DFT results

Q: What does r2SCAN give for WNiPt (Ama2)?
A: The incompressibility is 296 GPa.

Q: What does r2SCAN+U give for Sn8W8O33 (P1, triclinic)?
A: The incompressibility is 75 GPa.

Q: What does r2SCAN give for HfMoC2 (R3m, rhombohedral)?
A: The incompressibility is 294 GPa.

Q: What does r2SCAN+rVV10 give for Mg2RhAgSb2 (I-42d, tetragonal)?
A: The incompressibility is 85 GPa.

Task: estimate the r2SCAN result for Ba3Nb2VO9 (P-3m1).
Answer: incompressibility 148 GPa

Task: estimate the r2SCAN result for Ca3Dy2O6 (C2/m, monoclinic).
Answer: incompressibility 104 GPa

Q: What does r2SCAN give for RuPtSn2 (P-3m1, trigonal)?
A: The incompressibility is 150 GPa.

Q: What does r2SCAN+U give for Cu2TiO3 (Pccm)?
A: The incompressibility is 120 GPa.

Q: What does r2SCAN give for ZrO2 (C2/m, monoclinic)?
A: The incompressibility is 171 GPa.
As measured, ZrO2 (ZrO2 type, 7-coordinated, P21/c) has a bulk modulus of 210 GPa.

Q: What does r2SCAN give for Ca6Au2Si9 (Fmmm, orthorhombic)?
A: The incompressibility is 68 GPa.

Q: What does r2SCAN give for scheelite CeGeO4?
A: The incompressibility is 177 GPa.

Q: What does r2SCAN give for AgBO2 (P21/c, monoclinic)?
A: The incompressibility is 30 GPa.

Q: What does r2SCAN+rVV10 give for Mg2GeO4 (Imma, orthorhombic)?
A: The incompressibility is 164 GPa.
When Mg2GeO4 (phase not stated) is measured, the bulk modulus is 179 GPa.

Task: estimate the r2SCAN+rVV10 result for Ag2TeCl6 (R-3, rhombohedral).
Answer: incompressibility 19 GPa

Task: estimate the r2SCAN result for Pt3AuPb4 (P-3m1, trigonal).
Answer: incompressibility 89 GPa

Q: What does r2SCAN give for ZrSn3O8 (Cmmm)?
A: The incompressibility is 208 GPa.